HSE06 run on 2H-molybdenum disulphide, interstitial gold (Au_i) finished: distance from the Au atom to its nearest neighbour, S (charge +1) = 2.20 Å, distance from the Au atom to its nearest neighbour, S (charge -1) = 2.53 Å